formula; case; functional; remark; result
a-InGaZnO4 obtained at a quenching rate of 3 K ps⁻¹; "Zn atom (bonded to 5 O; to 4 O without the defect; 3.73 Å from the defect) at interstitial H (charge -1; as a hydroxyl; nearest metals Ga at 2.4 Å, Zn at 2.5 Å, Zn at 2.6 Å, In at 2.7 Å and In at 2.8 Å)"; r2SCAN meta-GGA; "not checked against measurements; a learned potential made the glass; metals trap two of the electrons, and in HSE06 such forms are almost never as stable as charge +1; includes a lasting rearrangement of the glass; without the cell's charged background, about 0.2 eV higher per unit of positive charge; with the core hole its sign may differ"; "initial-state Zn 1s core-level binding energy shift relative to the Zn average in the defect-free film -0.13 eV; ΔEB(Zn 1s, initial state) with respect to the same site in the defect-free cell 0.11 eV"
x = 1.5 composition of a-SiOₓ modeled by Si44O66; reaction Si-Si + NH3 → Si-NH2 + H-Si of one molecule with one Si-Si bond, at one 2.29 Å bond picked as typical, with the attacked Si bonded to 2 O and 2 Si, and the leaving Si to 1 O and 3 Si at angles of 101°, 104° and 110° to the bond, at the transition state; r2SCAN+rVV10; "the glass is a bond-switching model; other bonds change too"; "imaginary frequency (rest of the glass fixed) 494 cm-1; d(Si_attacked–Si_leaving) 2.59 angstrom; Si···N separation of the attacked centre and the guest molecule's N 2.62 angstrom; d(N_molecule–H_transferred) 1.81 angstrom; distance between the leaving Si and the transferred H 1.68 angstrom"
product complex of the gas-phase reaction Si(CH3)3(NHSi(CH3)3) + SiF(OH)(OSiH3)2 → Si(CH3)3(OSiF(OSiH3)2) + Si(CH3)3(NH2); "singlet; second reactant: a molecular model of a silanol beside a fluoride; surface modeled: silica"; PBE0-D3(BJ)//ωB97X-D3(BJ); not checked against measurements; relative enthalpy ΔH at 298 K (isolated reactants taken as zero) -88.6 kJ/mol
Si(100)-(2×1), with one H on each dimer atom; "surface Si atom (bonded to 3 Si, and to S of the adsorbate; 2.8 Å below the adsorbate-free surface's top heavy atom; one of 2 alike) beside reacted SF4 (split into F2S (on Si) and 2 × F (on Si)), coverage 0.85 per nm²"; r2SCAN+rVV10; other products may be lower; "lower end of the Si–Si bond-length range 2.32 angstrom; largest bond length d(Si–Si) 2.36 angstrom; Si(surface)-S(adsorbate) bond distance 2.29 angstrom"
reaction Ru(Me-amd)2* + O* → Ru(CH3NC(CH2)NCH3)(Me-amd)* + OH* on Ru(10-11); Me-amd: N,N'-dimethylacetamidinate; RPBE//rev-vdW-DF2; a lower path, on which other bonds change too, may exist; activation barrier with respect to the separately adsorbed reactants 1.45 eV
cassiterite (tin(IV) oxide); v_O–H_i complex, charge +1, atom: Sn with 5 O at 2.03 to 2.06 Å and 1 H at 2.12 Å, 2.1 Å from the defect; HSE06 ΔSCF on r2SCAN geometries; "such values missed their lab check, which had only other elements; the H fills the vacancy"; ΔEB(Sn 3d) relative to the perfect crystal 0.62 eV
XeF2 adsorbed on the chlorine-terminated Si0.5Ge0.5(100) surface with a (2×1) dimer reconstruction and a single Cl on each dimer atom; not dissociated, surface concentration 0.82E14 cm-2; RPBE-D3//r2SCAN+rVV10; "not checked against measurements; one random arrangement of the alloy; at best metastable, as a reacted form is lower in r2SCAN+rVV10"; ΔE_ads (negative means binding) -0.18 eV
β-Si3N4(0001) with 6.0 OH and 6.0 NH per nm², carrying the product of Ru(dmbd)(CO)3 → Ru(dmbd)(CO)2* + CO; reaction Ru(dmbd)(CO)2* + H2 → Ru(dmbd)(CO)(H2)* + CO, slab cell with a surface area of 1.50 nm²; ωB97M-V//r2SCAN+rVV10; "not checked against measurements; the reference surface relaxed to a lower form; the slab has a lower form"; "saddle-point energy relative to the isolated reactants 1.36 eV; largest Ea from a path minimum 1.63 eV; reaction energy to the adsorbed products, relative to the separated reactants 0.94 eV; reaction energy between isolated reactants and isolated products 1.06 eV; product desorption energy 0.13 eV"
one N atom on free-standing pristine monolayer 1H-MoS2; -; RPBE-D3(0) on r2SCAN+rVV10 geometries; "barely checked against measurements; a lower state that displaces an atom of the sheet isn't counted"; "energy released on binding the free atom at its most stable site 1.43 eV; energy relative to ½ N2 (at its deepest site) 3.60 eV"
polar orthorhombic (Pca21) ZrO2 with Ni on 9.38% of the cation sites and compensating vacancies on 4.69% of the O sites; stress-free, one quasi-random Zr29Ni3O61 cell, uniform polarization reversal with oxygen crossing the cation planes, through Pbcm; HSE06 on r2SCAN+rVV10 geometries; -; calculated energy gap (at the transition state) 4.2 eV
non-crystalline SiO2 carrying 4.1 OH per nm² of surface; "surface O atom (bonded to Si, and to Si of the adsorbate; 0.4 Å below the adsorbate-free surface's top heavy atom) beside the adsorbed product of the step O-H* + SiH(NMe2)3 → O-SiH(NMe2)2* + HNMe2, at a coverage of 0.69/nm²"; PBEsol ΔSCF on r2SCAN+rVV10 geometries; "its lab check passed, but had no case like this; one small patch, and a learned potential made the glass; the surface is metastable, as it has a lower form; the product may have lower forms"; "O 1s core-electron binding energy (CEBE) from the adsorbate-free substrate's vacuum level on a scale anchored to one measured line 538.02 eV; ΔBE(O 1s) vs. the substrate peak -0.14 eV"
gas-phase reaction SiH2Me2 + NH3 → SiHMe2(NH2) + H2; -; r2SCAN-D4//PBE0-D3(BJ); -; enthalpy change of the reaction at 298 K -45.2 kJ/mol